Benchmark for Th2Zn17-type Y2Co17

### Band gap
| source | value | notes |
|---|---|---|
| DFT (PBE) | 0.00 eV | calculated |
| r2SCAN meta-GGA | 0.00 eV | calculated |
| experiment | 0 eV | Th2Zn17 type, metallic, no gap |

### Lattice constant c
| source | value | notes |
|---|---|---|
| r2SCAN meta-GGA | 12.1 Å | calculated |
| experiment | 12.19 Å | rhombohedral |
| experiment | 12.192 Å | Th2Zn17 type |

### Lattice constant a
| source | value | notes |
|---|---|---|
| r2SCAN meta-GGA | 8.265 Å | calculated |
| experiment | 8.34 Å | Th2Zn17 type |
| experiment | 8.344 Å | Th2Zn17 type |

### Net moment
| source | value | notes |
|---|---|---|
| r2SCAN meta-GGA | 1.512 μB/atom | calculated |
| DFT (PBE) | 1.353 μB/atom | calculated |
| experiment | 1.42 μB | saturation moment per atom, Th2Zn17 type |